First-principles data

[HSE06 hybrid DFT] ferroelectric LiTaO3 in R3c, H on O's site, with the pure elements as reservoirs (remark: not checked against measurements): energy of defect formation with the Fermi level at the gap centre = 3.27 eV, most stable charge state with the Fermi level at midgap = 1 e, E_f(q = +1, EF = E_VBM) = 0.53 eV, E_f(q = 0, EF = E_VBM) = 5.52 eV
[HSE06 hybrid DFT] GeSi3 in No. 115, Gd_Si, ordered alloy, 2g site coordinated by 2 Si and 2 Ge (mean distance 2.38 Å), elemental reservoirs (remark: the guest's 4f shell is frozen; not checked against measurements): energy of defect formation with the Fermi level at the gap centre = 2.21 eV, most stable charge state with the Fermi level at midgap = -1 e, E_f(q = +1, EF = E_VBM) = 2.02 eV, E_f(q = 0, EF = E_VBM) = 2.23 eV, E_f(q = -1, EF = E_VBM) = 2.67 eV
[HSE06 hybrid DFT] t-HfO2, H_O, each chemical potential set to the energy per atom of the pure element (remark: not checked against measurements): energy of defect formation with the Fermi level at the gap centre = 3.25 eV, most stable charge state with the Fermi level at midgap = 3 e, E_f(q = +3, EF = E_VBM) = -6.22 eV, E_f(q = +1, EF = E_VBM) = 0.41 eV
[r2SCAN with HSE06 band edges] ZrO2 in No. 29, vanadium atom occupying a Zr lattice site, each chemical potential set to the energy per atom of the pure element (remark: not checked against measurements): energy of defect formation with the Fermi level at the gap centre = 4.16 eV, most stable charge state with the Fermi level at midgap = 0.00 e
[r2SCAN+rVV10 with HSE06 band edges] rock-salt PbS, Ta_i, each chemical potential set to the energy per atom of the pure element (remark: a lower state may be missing; an unsure finite-size correction; not checked against measurements): energy of defect formation with the Fermi level at the gap centre = 1.12 eV, most stable charge state with the Fermi level at midgap = 5 e
[r2SCAN with HSE06 band edges] wurtzite ZnO, Au_Zn, each chemical potential set to the energy per atom of the pure element (remark: not checked against measurements): energy of defect formation with the Fermi level at the gap centre = 5.05 eV, most stable charge state with the Fermi level at midgap = 0.00 e
[r2SCAN+rVV10 with HSE06 band edges] cadmoselite (CdSe), Ru_i, each chemical potential set to the energy per atom of the pure element (remark: a lower state may be missing; not checked against measurements): energy of defect formation with the Fermi level at the gap centre = 3.09 eV, most stable charge state with the Fermi level at midgap = 2 e
[rev-vdW-DF2 with HSE06 band edges] ScAl7N8 in No. 8, S_N, atomically ordered alloy, substitution at the 2a Wyckoff site, 4 neighbouring Al atoms, average site–Al distance 1.94 Å, atoms exchanged with the pure elements (remark: not converged with the cell's size; not checked against measurements): energy of defect formation with the Fermi level at the gap centre = 1.30 eV, most stable charge state with the Fermi level at midgap = 1 e
[r2SCAN+rVV10 with HSE06 band edges] AlSb in No. 216, H_i, each chemical potential set to the energy per atom of the pure element (remark: not checked against measurements): energy of defect formation with the Fermi level at the gap centre = 1.06 eV, most stable charge state with the Fermi level at midgap = -1 e
[r2SCAN with HSE06 band edges] diamond (carbon), substitutional Er dopant, using elemental reference phases for the atomic chemical potentials (remark: not converged with the cell's size; the guest's 4f shell is frozen; not checked against measurements): energy of defect formation with the Fermi level at the gap centre = 15.80 eV, most stable charge state with the Fermi level at midgap = -1 e
[HSE06 hybrid DFT] ferroelectric LiNbO3 in No. 161, Mg_Li, each chemical potential set to the energy per atom of the pure element (remark: not checked against measurements): energy of defect formation with the Fermi level at the gap centre = -1.97 eV, most stable charge state with the Fermi level at midgap = 1 e, E_f(q = +1, EF = E_VBM) = -4.58 eV, E_f(q = 0, EF = E_VBM) = 0.14 eV
[HSE06 hybrid DFT] rhombohedral InSe, Ge_Se, substitutional 3a site bonded to 3 In, mean bond length at the site 2.65 Å, atoms exchanged with the pure elemental phases (remark: not checked against measurements): energy of defect formation with the Fermi level at the gap centre = 2.99 eV, most stable charge state with the Fermi level at midgap = 0.00 e, E_f(q = 0, EF = E_VBM) = 2.99 eV, E_f(q = -1, EF = E_VBM) = 3.64 eV, E_f(q = -2, EF = E_VBM) = 4.76 eV
[HSE06 hybrid DFT] In4AsP3 in No. 215, F_i, chemically ordered alloy, elemental reservoirs (Δμi = 0 for all species) (remark: a lower state may be missing; not checked against measurements): energy of defect formation with the Fermi level at the gap centre = -2.31 eV, most stable charge state with the Fermi level at midgap = -1 e, E_f(q = +1, EF = E_VBM) = -2.12 eV, E_f(q = -1, EF = E_VBM) = -1.74 eV
[rev-vdW-DF2 with HSE06 band edges] zinc-blende CdS in No. 216, Fe_Cd, each chemical potential set to the energy per atom of the pure element (remark: not checked against measurements): energy of defect formation with the Fermi level at the gap centre = 0.93 eV, most stable charge state with the Fermi level at midgap = 1 e
[r2SCAN+rVV10 with HSE06 band edges] zinc-blende InP, Si_In, each chemical potential set to the energy per atom of the pure element (remark: not checked against measurements): energy of defect formation with the Fermi level at the gap centre = 0.49 eV, most stable charge state with the Fermi level at midgap = 1 e
[HSE06 hybrid DFT] wurtzite AlN in P63mc, Re on Al's site, with the pure elements as reservoirs (remark: a hybrid suits this metal reservoir poorly; not checked against measurements): energy of defect formation with the Fermi level at the gap centre = 6.55 eV, most stable charge state with the Fermi level at midgap = 1 e, E_f(q = +4, EF = E_VBM) = 0.70 eV, E_f(q = +3, EF = E_VBM) = 0.82 eV, E_f(q = +2, EF = E_VBM) = 1.44 eV, E_f(q = +1, EF = E_VBM) = 3.75 eV